Simulation summary

TiAl2 [I4/mmm], Hg substituting for Al, 1 in 18 by TM → density of electronic states g(E) within roughly 0.4 eV on either side of the Fermi level 0.638 states/eV per atom
Pt3AuSb8 [R-3] by HISS → density of electronic states g(E) within roughly 0.4 eV on either side of the Fermi level 0.240 states/eV per atom